First-principles data

PBE gives SiGe (space group #38) (-1.2% biaxial strain parallel to (100)) a CBM effective mass of 0.17 m_0.

PBE gives GaAl3PAs3 (space group R3m) (+2% biaxial strain in the (0001) plane) a CBM effective mass of 0.08 m_0.

rev-vdW-DF2 predicts that SnSi2O6 (space group #5) (-2% uniaxial strain parallel to [001]) has a CBM effective mass of 0.55 m_0.

PW91 predicts that the barium strontium titanium oxide Ba2SrTi3O9 (space group #65) (at p = 20 GPa) has a CBM effective mass of 0.53 m_0.

optB88-vdW predicts that the hafnium tin oxide HfSn3O8 (space group #121) (at p = 5 GPa) has a CBM effective mass of 0.24 m_0.

PBEsol gives cotunnite-type strontium dihydride (space group #62) a CBM effective mass of 0.59 m_0.

PBEsol predicts that a 2D form of platinum ditelluride (PtTe2) (remark: doubtful) has a CBM effective mass of 0.38 m_0.

PBEsol predicts that the cesium lithium vanadium sulfide Cs2LiVS4 (space group #70) (+2.4% [010] uniaxial strain, lateral dimensions fixed) has a CBM effective mass of 1.56 m_0.

PBEsol gives the silver titanium fluoride Ag5Ti2F13 (space group #12) (+1.5% biaxial strain parallel to (001)) a CBM effective mass of 0.84 m_0.

GFN1-xTB (tight binding) gives the tin silicide SnSi11 (space group #8) (remark: doubtful) a CBM effective mass of 0.40 m_0.

PBEsol predicts that MnLi2O2F (space group #9) (+2% biaxial strain parallel to (001), zero out-of-plane strain) has a CBM effective mass of 0.64 m_0.

r2SCAN gives BeLa2Sb2Te (space group P-6m2) a CBM effective mass of 0.58 m_0.